compound; space group; method; remark; result
monoclinic KSeO2Br; #11; HSE06 hybrid DFT; doubtful; hole mass (harmonic mean over directions) 0.973 m_e
tetragonal Al2AgCuSe4; #82; r2SCAN meta-GGA; -; "hole mass (harmonic mean over directions) 0.571 m_e; shear modulus (Hill average) 24.01 GPa; Young's modulus (Hill average) 64.25 GPa; highest zone-centre vibration of the computed cell 368.6 cm⁻¹; energy of mixing from AgAlSe2 and CuAlSe2 in the I-42d structure 11.15 meV/atom; Poisson's ratio (Hill average) 0.338"
MgCdZn4O6; P3m1; r2SCAN+D3(BJ); -; hole mass (harmonic mean over directions) 0.866 m_e
tetragonal In2AgLiSe4; #82; r2SCAN meta-GGA; -; "hole mass (harmonic mean over directions) 0.452 m_e; highest zone-centre vibration of the computed cell 322.2 cm⁻¹"